Within DD-r²SCAN, the H(i)–W(Hf) pair in ordered Hf0.5Zr0.5O2 (Pc, No. 7) (spin state with total moment 1 μB for defect charge 0 and 2 μB for defect charge -1, metastable form of the defect at charge -1) (remark: the carrier changes its orbital on the way; one vibration describes it poorly; such barriers missed their lab check, and real ones can be far lower) is found to have a Marcus-theory energy barrier to electron capture, initial charge 0 of 0.00 eV.

the gas-phase dissociative electron attachment e⁻ + Sb(SiMe3)Cl2 → SbCl2 + SiMe3⁻ was studied in ωB97M-V//ωB97X-D3(BJ) (remark: not checked against measurements), where its thermodynamic threshold energy at 0 K equals 1.68 eV.

An O atom (bonded to 2 Ga and 1 Zn at 1.83 to 1.91 Å) in amorphous In-Ga-Zn oxide (In:Ga:Zn = 2:3:1) (defect-free, quenched sample 6) was studied in HSE06 on r²SCAN geometries (remark: such values missed their lab check; a learned potential made the glass), where its NQCC C_Q for ¹⁷O equals 6.05 MHz.

Within RPBE//rev-vdW-DF2, Ti(C6H6)2 adsorbed on Si-terminated C54-TiSi2(111) precovered with 13.2 H per nm² (1.82 nm² cell) (remark: the same calculation in rev-vdW-DF2 missed its lab check on clean surfaces; the surface itself rearranges; the layer rearranges into a lower form than its reference; the layer has a lower arrangement that the search missed; the search may have missed a lower arrangement of the layer; may include a further rebuilding of the surface; it binds differently on the clean surface) is found to have a change in adsorbate binding energy from the clean surface (positive = weakened, negative = strengthened) of 0.06 eV.

A Ti(Ge) center in α-Ge was studied in r2SCAN, where its titanium displacement from the lattice site in the 0 charge state equals 0.24 Å, its nearest-neighbour distance d_NN of Ti (neighbour: Ge), charge -1 equals 2.48 Å and its titanium displacement from the lattice site in the -1 charge state equals 0.19 Å.

The etch step (*Ge)(*GeH)(*Si)SiH + Cl2(g) → (*Ge)(*GeH)SiHCl + *SiCl (Cl2 breaking the Si-Si back bond) on H-terminated Si0.5Ge0.5(100)-(2×1) with one H per dimer atom (Si site with initial bond lengths Si–H 1.49 Å, Si–Si 2.36 Å, Si–Ge 2.40 and 2.45 Å, cleavage of the 2.36 Å bond, 1.22 nm² surface cell) was studied in rev-vdW-DF2//r²SCAN+rVV10 (remark: not checked against measurements; one random arrangement of the alloy), where its energy of the product state with respect to the non-interacting reactants equals -2.15 eV.

Within DD-PBE0 on HSE06 geometries, Mg on Si's site next to Ti on Si's site in 4H-SiC (P63mc) (4H polytype, charge 0, spin 1, on the quasi-cubic site of Si and the quasi-cubic site of Si, about C1 symmetry, nucleus: Ti with 4 C at 1.91 to 2.03 Å, part of the defect, 4.98 Å from the atom with the most spin) (remark: not checked against measurements; the ground state is unsure; the sign means little, as η is near 1) is found to have a ⁴⁷Ti quadrupolar coupling constant of -18.0 MHz.

A C atom (in C6H16NSi; bonded to H, 2 C and N; one of 2 alike) of reacted SiH3(NiPr2) (split into C6H16NSi (on Si) and H (on Si)) on clean Si(100)-p(2×2) with buckled dimers (adsorbate coverage of 0.85 per nm²) was studied in r²SCAN ΔSCF on r²SCAN+rVV10 geometries (remark: not checked against measurements; other products may be lower), where its core-level C 1s binding-energy shift (relative to C bonded to H, N and 2 C in gaseous SiH3(NiPr2)) equals -0.01 eV.

the aqueous cleavage of the Si-N bond of Si(SiH3)2(NH2)-NHSiH3 (a cluster model of silicon-rich nitride) by water (helped by H3PO4) (extra explicit waters: 3, etchant: 1 M, mechanism: associative) was studied in r²SCAN-D4/SMD//B3LYP-D4 (remark: this method missed its lab check; the change with temperature is unreliable; probably overstates the barrier, as another protonated group would leave first; ωB97M-V's Si-N barriers are far below those from measured etch rates), where its lg(k/s⁻¹) per bond from Eyring theory at 80 °C and c(etchant) = 1 mol/L equals 6.9 and its lg(k/s⁻¹) per bond from Eyring theory at 160 °C and c(etchant) = 1 mol/L equals 7.9.

Within rev-vdW-DF2, the band of the bend of OH bonded to two Hf (the higher in wavenumber of 2 such; 2 modes per cell) at the reacting site before the step O-H* + Si(nPr)Cl3 → O-Si(nPr)Cl2* + HCl on hydroxylated monoclinic HfO2(-111), with 2.3 terminal OH and 2.3 bridging OH per nm² (1.3 nm² cell) (remark: not checked against measurements) is found to have an infrared intensity I_⊥ (per cell, field perpendicular to the surface plane) of 1.4 km/mol.

Within RPBE on r²SCAN+rVV10 geometries, a zero-bias junction of FE Hf0.5Zr0.5O2(001) (Pca2_1) with C-terminated TiC(111) on both sides (8 cation planes thick, ordered alloy, rock-salt TiC strained to fit the film, single domain, polarization counted from cubic fluorite) (remark: not checked against measurements; an electrode reconstructed; an interface reacted) is found to have a through-thickness electric field in the film (positive along P, negative against it) of 2.8 MV/cm.

orthorhombic IrSi (Pnma, No. 62) (MnP structure with b < a < c, sheared on the (101) plane in the [010] direction, remaining stresses relaxed to zero) was studied in r2SCAN (remark: past the first instability in r2SCAN), where its lowest q = 0 optic-mode frequency at shear strain γ = 17.5% (negative for an unstable mode) equals 2.42 THz.

Within LAK on r²SCAN geometries, an O atom (bonded to 1 Ga and 2 Zn; 3.65 Å from the defect) at interstitial H (charge +1; as a hydroxyl; nearest metals Zn at 2.3 Å, Zn at 2.3 Å, Ga at 2.4 Å, Zn at 2.5 Å and Ga at 3.0 Å) in amorphous gallium-zinc oxide (1:1 Ga:Zn) (remark: such values missed their lab check; a learned potential made the glass) is found to have a NQCC C_Q for ¹⁷O of 5.77 MHz.

Within r²SCAN ΔSCF, the Sn(Ga)–S(As) pair in cubic GaAs (charge 0, atom: As with 3 Ga at 2.42 to 2.44 Å and 1 Sn at 2.68 Å, 2.7 Å from the defect) (remark: such values missed their lab check; one k-point can split like atoms by about 0.3 eV) is found to have an As 3d core-level shift relative to the perfect crystal of -0.22 eV, an initial-state contribution to the As 3d core-level shift relative to the perfect crystal of -0.16 eV and a final-state contribution to the As 3d core-level shift relative to the perfect crystal of -0.06 eV.

Within PBEsol, the band of the Si-O stretch of O bonded to Hf and Si (mixed with the Hf-O stretch of O bonded to Hf and Si; one mode per cell) at the reacting site before the step O-HfCl3* + H2O2 → O-HfCl2(OOH)* + HCl (earlier: HfCl4 binds at O-H and loses Cl as HCl) on α-cristobalite SiO2(101) slab bearing 4.9 single silanols (≡Si-OH) per square nanometer of surface (simulation cell of 1.6 nm²) (remark: such values missed their lab check in r2SCAN+rVV10) is found to have a harmonic normal-mode frequency of 1009 cm⁻¹.

Within DD-r²SCAN, an Au(In) center in bixbyite In2O3 (indium site having 6 oxygen neighbours, mean distance 2.19 Å, excess of spin-up over spin-down worth 1 μB at charge +1 and 0 μB at charge 0, charge +1 relaxed to a metastable form) (remark: one charge is never the lowest (negative U); such values missed their lab check) is found to have a reorganisation energy λ for q = +1, starting at the q = 0 equilibrium geometry of 0.90 eV, a Huang–Rhys factor S for relaxation in charge state +1 from the geometry of charge state 0 of 26, an effective phonon energy at charge +1, +1/0 configuration coordinate of 29 meV, a reorganisation energy λ for q = 0, starting at the q = +1 equilibrium geometry of 1.11 eV, a Huang–Rhys factor S for relaxation in charge state 0 from the geometry of charge state +1 of 35 and an effective phonon energy at charge 0, +1/0 configuration coordinate of 28 meV.

An Y(Al) center in cubic PtAl2 (Fm-3m, No. 225) was studied in r2SCAN (remark: not checked against measurements; may not be converged with the cell's size), where its solution energy of Y relative to bulk Y and bulk Al equals 0.53 eV.

Within LAK ΔSCF on r²SCAN geometries, a Ga atom (neighbours O at 1.83, 1.85, 1.89 and 1.91 Å; nearest metal Ga at 3.04 Å; 3.76 Å from the defect) at an O vacancy (charge +2; the missing O was bonded to 1 In and 2 Ga; nearest metals In at 2.1 Å, Ga at 2.2 Å, Ga at 2.4 Å, Ga at 3.0 Å and Ga at 3.7 Å) in amorphous indium-gallium oxide (1:2 In:Ga) (remark: not checked against measurements; a learned potential made the glass; includes a lasting rearrangement of the glass; without the cell's charged background, about 0.2 eV higher per unit of positive charge) is found to have a XPS chemical shift ΔE_b of the Ga 2p level relative to its mean in the defect-free film of 0.51 eV.

interstitial O near the interface of amorphous ZrO2 on amorphous Al2O3 (1.5 Å into the amorphous Al2O3 from interface 1, bonded to 1 Al + 3 Zr at charge +2, bonded to 3 Al + 1 Zr at charge -2) was studied in r2SCAN (remark: one site in one model; shallow levels aren't counted; includes a wider rearrangement of the stack; the defect moves or rebonds away from this site; its depth differs with its charge), where its stable defect charge at E_F − E_V = 0, with E_V that of a-ZrO2 equals 2 e and its charge state of lowest formation energy at the conduction band minimum of amorphous ZrO2 equals -2 e.

Within PBEsol on HSE06 geometries, Ga on Sn's site next to interstitial H in rutile SnO2 (P42/mnm) (charge +1, spin 1/2, about C1 symmetry, nucleus: Sn with 6 O at 2.00 to 2.18 Å, 2.18 Å from the atom with the most spin) (remark: the isotropic part lacks core polarization) is found to have an isotropic component of the tin-119 hyperfine tensor of 134 MHz and an axial component b of the tin-119 hyperfine tensor (A∥ = A_iso + 2b) of 2.95 MHz.

One Ar atom in amorphous Hf2Si2O5N2 was studied in PBE0-D3(BJ) on r²SCAN+rVV10 geometries (remark: not checked against measurements; a learned potential made the glass; in some cells what the saddle joins is unconfirmed, or the top is approximate, as no saddle converged), where its gas permeation barrier, taken as the maximum insertion energy along the easiest path through the glass with respect to the free gas (median of 5 supercells) equals 3.51 eV.

Within transition-state theory on r²SCAN+rVV10, the ligand transfer F* + In(CH3)3 → CH3* + InF(CH3)2, which hands CH3 to a top Zr atom (originally bonded to 5 F and 3 O) on fluorinated monoclinic ZrO2(-111), with 18.0 F per nm² (1.33 nm² cell) (remark: this method missed its lab check on barriers; a lower path may exist; the products lie above the transition state; the starting site has a lower form; the surface is metastable, as it has a lower form) is found to have a log10 of the pseudo-first-order rate constant in s⁻¹ per free site, from the gas at 1 Torr and 150 °C of 0.5, a log10 of the pseudo-first-order rate constant in s⁻¹ per free site, from the gas at 1 Torr and 250 °C of 0.3, a log10 of the pseudo-first-order rate constant in s⁻¹ per free site, from the gas at 1 Torr and 350 °C of 0.2, a log10 of the rate coefficient in s⁻¹ for crossing the activation barrier from the adsorbed state, 150 °C of 5.8, a log10 of the rate coefficient in s⁻¹ for crossing the activation barrier from the adsorbed state, 250 °C of 6.8 and a log10 of the rate coefficient in s⁻¹ for crossing the activation barrier from the adsorbed state, 350 °C of 7.5.

An ordered monolayer of the amine C10H6F17N (R-NH2 → RNH2*, R = 1H,1H,2H,2H-perfluorodecyl) on pristine Rh(111) (coverage 2.3 molecules nm⁻², 1 per surface cell) was studied in rev-vdW-DF2 (remark: this kind of calculation missed its lab check; such changes were mostly too negative), where its work function difference (coated minus uncoated) equals -1.22 eV.

The Ge(Si)–C(Si) pair in β-Si3N4 (global-minimum configuration found for each charge state) was studied in HSE06 (remark: not checked against measurements), where its P_min (q = 0), lowest principal value of the elastic dipole tensor P_ij (P > 0 for expansion) equals -12.5 eV, its second-largest principal component of the elastic dipole tensor for charge state 0 (positive if the defect expands the lattice) equals -12.2 eV and its P_1 in the 0 charge state (elastic dipole principal values ordered P_1 ≥ P_2 ≥ P_3, positive for dilatation of the crystal) equals -10.4 eV.

An O atom (neighbours Zn at 1.85 Å (which has 4 O), Ga at 2.07 Å (4 O), In at 2.12 Å (5 O), In at 2.13 Å (6 O); 2.95 Å from the defect) at an O vacancy (charge +1; the missing O was bonded to 3 Ga; nearest metals Ga at 1.8 Å, Ga at 2.1 Å, Ga at 3.0 Å, Zn at 3.1 Å and Ga at 3.5 Å) in amorphous oxide with a metal composition of In:Ga:Zn = 1:4:1 was studied in HSE06 on r²SCAN geometries (remark: a learned potential made the glass; this form is never the stable one in HSE06), where its s-channel spin population in the atom's projector augmented-wave sphere equals 0.008 electrons and its p-orbital spin population in the atom's PAW sphere equals 0.030 electrons.

the gas-phase ion-pair formation e⁻ + Co(NMe2)2 → Co(NMe2)⁻ + NMe2⁺ (rearranged) + e⁻ was studied in ωB97M-V//ωB97X-D3(BJ) (remark: not checked against measurements), where its thermodynamic threshold energy at 0 K equals 7.71 eV.

Within ωB97M-V/C-PCM//B3LYP-D4, Si(SiH3)F2-H + OH⁻ + N(CH3)4⁺ (aq), Si-H bond cleavage (Si cluster) (3 additional explicit water molecules, 1 M preassociated etchant, associative pathway) (remark: this method missed its lab check; another path, with a much lower barrier, may be taken instead) is found to have an overall free-energy barrier ΔG‡ (25 °C, largest climb from the reactants or any earlier minimum) of 67.5 kJ/mol and a log10(k_Eyring/s⁻¹) per bond at 25 °C with 1 mol/L pre-associated etchant of 1.0.

Within optB88-vdW//rev-vdW-DF2, the reaction Al(N(CH3)2)3* + ZrCp2Cl2* → Al(N(CH3)2)3Cl* + ZrCp2Cl* on Al-terminated D023-ZrAl3(110) (remark: the same calculation in rev-vdW-DF2 missed its lab check) is found to have an E_act vs. separately adsorbed reactants of 1.20 eV.

Within rev-vdW-DF2, parallel bilayer GaS sliding from the AbbA BccB to the AbbA CaaC configuration (compressive normal stress of 8 GPa across the layers, letters run bottom to top, capital letters denote anions) (remark: not checked against measurements) is found to have a fixed lattice constant (a = a_monolayer) of 3.600 Å, a Δ(V_vac,top − V_vac,bottom) of 88.4 mV, a switchable P_2D (half the absolute change in vertical dipole per area) of 0.391 pC/m, a theoretical shear strength for interlayer slip of 1576 MPa, a 2D elastic stiffness constant C11 of the monolayer of 85.2 N/m and a 2D elastic stiffness constant C12 of the monolayer of 19.5 N/m.

Within PBEsol ΔSCF on HSE06 geometries, a Hf atom (bonded to 7 O at 2.03 to 2.57 Å; 3.7 Å from the defect's centre; 1.0 Å into the orthorhombic Hf0.5Zr0.5O2 from the interface) at an O vacancy with added 2 H (charge +4; 0.7 Å into the amorphous SiO2 from the interface) in a stack of (100)-oriented orthorhombic Hf0.5Zr0.5O2 on amorphous SiO2 (remark: atoms' shifts narrowly missed their lab check; one small model of the interface; the alloy is an ordered stand-in; the passivant doesn't stay bonded at the defect; the frozen core made Hf's shifts 21% too large in test molecules) is found to have a hafnium 4f binding-energy shift relative to the mean line inside defect-free orthorhombic Hf0.5Zr0.5O2 of 1.53 eV, an initial-state term of the Hf 4f binding-energy shift relative to the average line in the orthorhombic Hf0.5Zr0.5O2 without the defect of 1.43 eV and a final-state part of the Hf 4f CLS vs. the mean line in the interior of defect-free o-Hf0.5Zr0.5O2 of 0.10 eV.

an O vacancy with added 2 H near the interface of SiO2 on the polar faces of GaN (1.4 Å into the amorphous SiO2 from interface 2, the N face, (000-1), of GaN against SiO2) was studied in TASK (remark: one site in one model; a metastable level in HSE06; the passivant doesn't stay bonded at the defect; the defect moves or rebonds away from this site; a nearby site is lower; a lower state of another sort isn't counted; includes a wider rearrangement of the stack; the same calculation in HSE06 missed its lab check), where its +4/+3 CTL relative to the GaN VBM equals 0.82 eV.

cubic CdTe (F-43m, No. 216) (strained along the (100) plane normal, no lateral cell relaxation) was studied in r2SCAN, where its frequency of the softest non-translational phonon mode in a small supercell under 24% tensile strain (negative values denote imaginary modes) equals 0.88 THz.